First-principles data

At the rev-vdW-DF2 level, HCN on Ru(101̄5) shows a shortest bond from adsorbate C to surface Ru of 2.13 Å, a shortest bond from adsorbate N to surface Ru of 2.03 Å, a C-H bond length within the adsorbate of 1.10 Å and a C-N bond length within the adsorbate of 1.39 Å.